BeAlB [No. 216] / r²SCAN+rVV10 / formation energy: -0.09 eV atom⁻¹